Simulation summary

crystal	space group	case	functional	remark	result	measured
PtSeTe	P3m1	(11-20) surface, 3.9 Å film	GGA-PBEsol	doubtful: the gap is so narrow that the bands may be crossed or inverted	computed band gap 0.07 eV	-
Sn₂CSi₅	Cmm2	neutral Sn vacancy, 32-atom cell, chemical potentials of the pure elements	GGA-PBE	doubtful: it includes the strain energy of another functional's geometry	formation energy 0.83 eV	-
ordered W₀.₂₅Mo₀.₇₅S₂	Pmm2	-	rev-vdW-DF2	-	hole mass (harmonic mean over directions) 0.756 m_e	-
MgZnSnO4	Imma	-	LDA	-	formation energy -2.18 eV/atom	-
α-Sn	Fd-3m	(001) surface, 6.5 Å film, hydrogen-capped	GGA-PBEsol	-	computed band gap 1.16 eV	bulk Sn (α, Fd-3m): band gap = 0.0 eV (0 K)
Ti₂CN	I4₁/amd	As incorporated on the N sublattice, 1 in every 8 substituted	GGA-PBEsol	-	density of states within about 0.4 eV of the Fermi level 0.320 states/eV per atom	-
Pb₂Rh	I4/mcm	-	r²SCAN	-	density of states within about 0.4 eV of the Fermi level 0.549 states/eV per atom	-
Ti	P6/mmm	(0001) surface, 6.5 Å film	GGA-PBE	-	surface energy 1.90 J/m2	Ti (phase not stated): mean surface energy = 1.7 J/m² (high temperature, printed temperature unit doubtful)